hybrid DFT (HSE06) gives Cd$_2$ZnTe$_3$ (space group Cc, monoclinic) a calculated smallest direct band-gap energy E$_g$,dir of 1.76 eV.
hybrid DFT (HSE06) gives Ga$_2$C$_4$As$_2$N$_2$H$_{16}$S$_7$ (space group C2/c, monoclinic) a calculated smallest direct band-gap energy E$_g$,dir of 3.80 eV.
derived from AMSET without the carriers' screening of phonons (r²SCAN's bands fitted to HSE06's, with spin-orbit coupling), and from the phonons' Boltzmann equation (r²SCAN+rVV10) predicts that chalcopyrite lithium indium telluride has a peak n-type ZT at 600 K with the lattice thermal conductivity scaled from 300 K of 0.155.
r²SCAN+rVV10 gives YCsP4O12 (space group C2/c, monoclinic) a ρ of 3.68 g/cc, a decomposition energy (negative if stable) of 13 meV atom⁻¹ and a cohesive energy of 5.68 eV per atom.
derived from AMSET without the carriers' screening of phonons (r²SCAN's bands fitted to HSE06's, with spin-orbit coupling), and from the phonons' Boltzmann equation (r²SCAN+rVV10) predicts that Na$_2$ZnSiTe$_4$ (space group I$\bar{4}$2m, tetragonal) has a dimensionless figure of merit at 900 K, optimized over hole concentration, with the phonon thermal conductivity scaled from 300 K of 1.77.
DFT (r2SCAN) gives Ba$_6$HfO$_8$ (space group Fm$\bar{3}$m, cubic) a ρ of 6.03 g/cc, a decomposition energy (negative if stable) of 67 meV atom⁻¹ and a cohesive energy of 5.76 eV per atom.
DFT (r2SCAN) predicts that double perovskite Sr$_2$NdTaO$_6$ has a heat of formation of -3.4 eV per atom.
DFT (r2SCAN) gives D022 NbGa$_3$ a ρ of 8.00 g/cc, a decomposition energy (negative if stable) of -20 meV atom⁻¹, a cohesive energy of 4.07 eV per atom and a total DOS at the Fermi energy of 0.15 per eV per atom.
r²SCAN, for the best-conducting or the mean polarisation gives NiAs-type chromium antimonide (remark: above a zero of ε1 at 0.98 eV that is too damped to count) a lowest plasmon energy for the most conductive or the average polarisation of 16.97 eV.
DFT (r2SCAN) gives Sc5GeS5 (space group C2/m) a mean atomic volume of 20 Å^3/atom.
DFT (r2SCAN) predicts that Zr$_2$S (space group Pnnm, orthorhombic) has an RMS Fermi velocity v$_F$,rms of 2.24 10⁵ m/s, an a-axis plasma frequency of 1.59 eV, a plasma frequency along the b axis of 1.63 eV and an unscreened plasma frequency along c of 2.52 eV.
DFT (r2SCAN) gives a BaSbO$_2$Cl(131) slab (space group Cmcm, orthorhombic) a surface energy γ of 0.5 J/m².